Computed values

[rev-vdW-DF2//r²SCAN+rVV10] iPrCpH adsorbed on α-cristobalite SiO2(101) with 4.9 single silanols per nm², coverage 0.61 per nm², intact (remark: the same calculation in r2SCAN+rVV10 missed its lab check): binding energy to the surface (negative if bound) = -0.70 eV
[HSE06-D3//r²SCAN+rVV10] EtOH adsorbed on Si(100)-(2×1), with one NH2 and one H on each dimer, and every NH2 on the same side of the row, coverage 0.85 × 10¹⁴ cm⁻², molecular state (remark: not checked against measurements): binding energy to the surface (negative if bound) = -0.64 eV
[r²SCAN+rVV10//rev-vdW-DF2] BCl3 adsorbed on Mo(110) (remark: the same calculation in rev-vdW-DF2 missed its lab check): ΔE_ads (negative for stable adsorption) = -2.38 eV, formation energy E_f with respect to gaseous HCl, BH3 and H2 = -4.79 eV
[ωB97M-V//r²SCAN+rVV10] Hf(NEtMe)4 adsorbed on hydroxylated α-Al2O3(0001), with 15.3 bridging OH per nm², coverage 0.73 per nm², intact (remark: not checked against measurements): binding energy to the surface (negative if bound) = -1.21 eV
[ωB97M-V//r²SCAN+rVV10] SiH3(NMe2) adsorbed on Ge(100)-(2×1), with one OH and one H on each dimer, and every OH on the same side of the row, coverage 0.78 × 10¹⁴ cm⁻², molecular state (remark: not checked against measurements; at best metastable, as a reacted form is lower in r2SCAN+rVV10): binding energy to the surface (negative if bound) = -0.62 eV
[r²SCAN+rVV10//rev-vdW-DF2] CH3NH2/Ru(10-11) adsorption system (remark: the same calculation in rev-vdW-DF2 missed its lab check): ΔE_ads (negative for stable adsorption) = -1.56 eV, formation energy E_f with respect to gaseous CH4, NH3 and H2 = -0.42 eV
[rev-vdW-DF2//r²SCAN+rVV10] H2O2 adsorbed on β-Si3N4(0001) with 6.0 F and 6.0 NH per nm², coverage 0.67 per nm², intact (remark: not checked against measurements): binding energy to the surface (negative if bound) = -0.50 eV
[rev-vdW-DF2//r²SCAN+rVV10] Hf(NMe2)4 adsorbed on GaN(0001), with OH on three in four of the top Ga atoms and H2O on the rest, coverage 0.95 × 10¹⁴ cm⁻², molecular state (remark: not checked against measurements; the slab has an unscreened polarization field; the surface is metastable, as it has a lower form; at best metastable, as a reacted form is lower in r2SCAN+rVV10): binding energy to the surface (negative if bound) = -0.65 eV
[r²SCAN+rVV10] atomic Cl adsorbed on fluorinated monoclinic HfO2(-111), with 18.3 F per nm², coverage 0.76 per nm² (remark: not checked against measurements; the surface is metastable, as it has a lower form; a bond of the surface opens): binding energy to the surface (negative if bound) = -0.45 eV, Ead referenced to 0.5 Cl2 = 0.86 eV
[rev-vdW-DF2] atomic H adsorbed on clean Rh(111), θ = 1.01 nm⁻² (remark: the same calculation in r2SCAN+rVV10 missed its lab check): binding energy to the surface (negative if bound) = -2.95 eV, Ead referenced to 0.5 H2 = -0.52 eV
[vdW-DF2] 2,2,6,6-tetramethyl-3,5-heptanedione (enol) adsorbed on TiN(111), with a full layer of NH in the places of the next N, coverage 0.68 × 10¹⁴ cm⁻², molecular state (remark: not checked against measurements; an idealized termination): binding energy to the surface (negative if bound) = -0.73 eV
[optB88-vdW//rev-vdW-DF2] CH3F/Ir(211) adsorption system (remark: the same calculation in rev-vdW-DF2 missed its lab check): ΔE_ads (negative for stable adsorption) = -0.39 eV, formation energy E_f with respect to gaseous CH4, HF and H2 = 0.69 eV